formula	space group	system	method	remark	result
hexagonal TiMoS₄	P-6m2	-0.75% uniaxial strain parallel to [1-100]	PBE+D3(BJ)	-	ΔE vs. the undeformed cell 0.555 meV atom⁻¹; uniaxial stress (tension positive) -1.203 GPa
monoclinic Ce₂Pt₂CdPb	Cm	+4.5% biaxial strain parallel to (001)	MACE-MPA-0 (machine-learned potential)	-	ΔE vs. the undeformed cell 31.02 meV atom⁻¹; average in-plane stress (tensile positive) 3.979 GPa
m-lithium metazirconate	-	-1% biaxial strain parallel to (001)	rigid-ion Morse (force field)	-	ΔE vs. the undeformed cell 1.370 meV atom⁻¹; average in-plane stress (tensile positive) -2.231 GPa
3C-silicon carbide	-	biaxially strained by +2% in the (111) plane, cell otherwise fixed	Tersoff (force field)	-	ΔE vs. the undeformed cell 15.02 meV atom⁻¹; average in-plane stress (tensile positive) 11.13 GPa
RuCo5	P2/m	-0.5% uniaxial strain along [010]	SevenNet-0 (machine-learned potential)	-	ΔE vs. the undeformed cell 0.113 meV atom⁻¹; uniaxial stress (tension positive) -0.664 GPa
tetragonal WGeSi	I4mm	-0.75% biaxial strain parallel to (001)	SevenNet-l3i5 (machine-learned potential)	-	ΔE vs. the undeformed cell 2.626 meV atom⁻¹; average in-plane stress (tensile positive) -3.934 GPa
perovskite sodium zinc fluoride	-	-3% biaxial strain parallel to (001)	CHGNet 0.3.0 (machine-learned potential)	-	ΔE vs. the undeformed cell 7.936 meV atom⁻¹; average in-plane stress (tensile positive) -3.623 GPa
rhombohedral CdHgZn₃S₅	R3m	-1.5% biaxial strain parallel to (11-20)	SevenNet-0 (machine-learned potential)	-	ΔE vs. the undeformed cell 3.027 meV atom⁻¹; average in-plane stress (tensile positive) -1.414 GPa
monoclinic Cs₂PNO₆	Pm	biaxially strained by +2% in the (100) plane, cell otherwise fixed	DFT (PBEsol)	-	ΔE vs. the undeformed cell 1.026 meV atom⁻¹; average in-plane stress (tensile positive) 0.456 GPa
orthorhombic AgCu₃In₂	Amm2	biaxially strained by +2.4% in the (001) plane, cell otherwise fixed	DFT (PBEsol)	doubtful	ΔE vs. the undeformed cell 11.30 meV atom⁻¹
monoclinic Ga₄PAs₃	Pc	biaxially strained by +3% in the (010) plane, cell otherwise fixed	DFT (PBEsol)	-	ΔE vs. the undeformed cell 20.06 meV atom⁻¹; average in-plane stress (tensile positive) 4.714 GPa
rock-salt ZnO	Fm-3m	+0.8% biaxial strain in the (001) plane	PET-OMat-S (machine-learned potential)	-	ΔE vs. the undeformed cell 0.604 meV atom⁻¹; average in-plane stress (tensile positive) 1.186 GPa
tetragonal Fe₆CoPt	P4/mmm	uniaxial ε_[110] = -3.6%, ε⊥ = 0	SevenNet-l3i5 (machine-learned potential)	-	ΔE vs. the undeformed cell 14.85 meV atom⁻¹; uniaxial stress (tension positive) -10.94 GPa
BiSbI₆	-	freestanding sheet, uniaxial ε = -1% along the shortest lattice translation	DFT-LDA	-	ΔE vs. the undeformed cell 0.277 meV atom⁻¹; uniaxial stress (tension positive) -0.155 N/m
SiO2	P6222	+2.4% biaxial strain in the (10-10) plane	Tersoff (force field)	-	ΔE vs. the undeformed cell 7.717 meV atom⁻¹; average in-plane stress (tensile positive) 3.613 GPa
zinc blende gallium antimonide	-	-3% biaxial strain parallel to (111)	CHGNet 0.3.0+D3(BJ) (machine-learned potential)	-	ΔE vs. the undeformed cell 2.791 meV atom⁻¹; average in-plane stress (tensile positive) -0.644 GPa
CuAu-type InGaAs₂	-	+3% uniaxial strain parallel to [110]	r2SCAN meta-GGA	-	ΔE vs. the undeformed cell 4.773 meV atom⁻¹; uniaxial stress (tension positive) 2.055 GPa
orthorhombic HfZrTi₂O₈	C222	+2% biaxial strain parallel to (100)	vdW-DF	-	ΔE vs. the undeformed cell 6.068 meV atom⁻¹; average in-plane stress (tensile positive) 3.554 GPa
tetragonal hafnium dioxide	-	biaxially strained by -3% in the (001) plane, cell otherwise fixed	DFT (PBEsol)	doubtful	ΔE vs. the undeformed cell 43.10 meV atom⁻¹
rock salt niobium(IV) carbide	-	biaxially strained by +2.25% in the (001) plane, cell otherwise fixed	MEAM (force field)	-	ΔE vs. the undeformed cell 27.09 meV atom⁻¹; average in-plane stress (tensile positive) 15.27 GPa
rhombohedral PbCdSeTe	R3m	uniaxial ε_[0001] = +1.6%, ε⊥ = 0	PET-OMat-S (machine-learned potential)	-	ΔE vs. the undeformed cell 1.344 meV atom⁻¹; uniaxial stress (tension positive) 0.833 GPa
Ta2WMo3	Amm2	+6.75% shear strain between [001] and [100]	SevenNet-l3i5 (machine-learned potential)	-	ΔE vs. the undeformed cell 13.11 meV atom⁻¹; shear stress σs 3.840 GPa
Co5Ni	P2/m	-0.75% biaxial strain in the (001) plane	EAM (force field)	-	ΔE vs. the undeformed cell 1.438 meV atom⁻¹; average in-plane stress (tensile positive) -2.644 GPa
orthorhombic platinum silicide	Pnma	biaxially strained by -4.5% in the (001) plane, cell otherwise fixed	PET-OMat-S (machine-learned potential)	-	ΔE vs. the undeformed cell 88.48 meV atom⁻¹; average in-plane stress (tensile positive) -22.85 GPa